Computed values

Task: estimate the r²SCAN result for HfPd5In4 (No. 123).
Answer: elastic modulus c11 164 GPa, elastic modulus c12 124 GPa, elastic modulus c13 112 GPa, elastic modulus c33 166 GPa, elastic modulus c44 46.3 GPa and elastic modulus c66 66.2 GPa